Simulation summary

| Crystal | Space group | Case | Method | Remark | Result |
|---|---|---|---|---|---|
| Rh3Pt3Sn2Bi4 | P-3m1 | - | r2SCAN+rVV10 | - | shear modulus 40 GPa; Young's modulus 109 GPa |
| RbAlTe2 | I4/mcm | - | r2SCAN+rVV10 | - | total magnetic moment per atom 0.00 μB per atom |
| Ti2CuSb3 | P-4m2 | - | r2SCAN | the magnetic order is undecided | total magnetic moment per atom 0.07 μB per atom |
| dimanganese antimonide | F-43m | elements: metals | r2SCAN | another defect is cheaper | lowest formation energy of an AB + BA antisite defect pair 2.11 eV |
| BaAu2O2 | I41/amd | (103) surface | r2SCAN | - | ionisation energy 4.44 eV |
| ScCr5Te9 | P-3 | - | r2SCAN+rVV10 | - | ρ 6.15 g cm⁻³; decomposition energy (negative if stable) 6 meV atom⁻¹; cohesive energy 3.65 eV/atom; DOS at the Fermi level 0.17 per eV per atom |
| CdBeTe2 | Pmc21 | - | r2SCAN+rVV10 | - | B0 50 GPa |
| cristobalite-type boron arsenate (1 0 0) | - | - | r2SCAN+rVV10 | - | ionisation energy I at the semilocal level 10.35 eV; semilocal electron affinity χ = E_vac − EC 4.86 eV |